At the PBEsol level, AgBiTeCl₂ in Cmcm (remark: doubtful) shows a directional harmonic mean hole mass ⟨1/mh*⟩⁻¹ of 1.135 mₑ.

According to PBEsol, an InAl₆(100) slab in C2/m (14.2 Å thick) has a WF of 4.03 eV.

In the lab, HfTiO4 (orthorhombic, Pbcn) shows an optical gap of 3.42 eV (nanostructure, nanocrystalline sputtered film, allowed indirect transition, optical transmission). At the PBE level, HfTiO4 in C2/m shows a calculated bandgap of 3.38 eV.

According to PBE, Pd₃Sb₄ in C2/m (remark: doubtful: it includes the strain energy of another functional's geometry) has a formation energy of -0.31 eV per atom.

According to PBEsol, a δ′-NbN(101̄0) slab in P6₃/mmc (5.2 Å thick) (remark: doubtful: it includes the strain energy of another functional's geometry) has a γ_surf of 2.48 J m-2.

According to PBE, the V_Nb⁰ defect in a sheet of NbS₂ (36-atom simulation cell) has a distance between the outermost atomic planes of 3.323 Å, an average displacement of first-nearest-neighbor atoms away from the defect site of 0.192 Å and a maximum host-atom displacement Δr_max of 0.194 Å.

At the PBE+D3(BJ) level, Sn5S7Se3 in Cm shows a directional harmonic mean hole mass ⟨1/mh*⟩⁻¹ of 0.515 mₑ.

According to PBEsol, Zn substituting for Co (7-fold site) in Co9S8 in I4/mmm (1 in 18) has a density of electronic states g(E) within roughly 0.4 eV on either side of the Fermi level of 0.520 states/eV per atom.

According to PET-MAD-S 1.6 (machine-learned potential), a BeGeAs₂(112̄0) slab in P3m1 (3.8 Å thick) has a γ_surf of 0.63 J m-2.

According to LDA, the V_N⁰ defect (site 2 of 4) in Hf₂Zr₃CN₄ in Cm (pure-element reservoirs, 30-atom supercell) (remark: doubtful: it includes the strain energy of another functional's geometry) has an E_f of 3.87 eV.

At the LDA level, Fe₂Co₅ in C2/m shows a magnetic moment per atom of 1.86 Bohr magnetons per atom.

At the WC level, a MnCo(112̄0) slab in P6̄m2 (6.1 Å thick) (remark: doubtful) shows a WF of 4.19 eV.